We ran r2SCAN on neutral Va_In (site 1 of 3) in In3Ga3AsSb5 [P3m1] (36-atom supercell) and found that its mean outward shift of the defect site's first shell of neighbours is -0.409 Å and its largest shift of a host atom is 0.485 Å.
We ran r2SCAN on neutral Va_C in La9In3C2 [P-3m1] (28-atom supercell) and found that its mean outward shift of the defect site's first shell of neighbours is 0.041 Å and its largest shift of a host atom is 0.130 Å.
We ran r2SCAN on neutral Al_Ga in Au3GaAl2 [P21/m] (24-atom supercell) and found that its mean outward shift of the defect site's first shell of neighbours is -0.021 Å and its largest shift of a host atom is 0.042 Å.
We ran r2SCAN on a neutral Cu-on-Sb antisite (site 1 of 2) in Pd12CuSb3 [P4/mmm] (32-atom cell) and found that its mean outward shift of the defect site's first shell of neighbours is -0.024 Å and its largest shift of a host atom is 0.156 Å.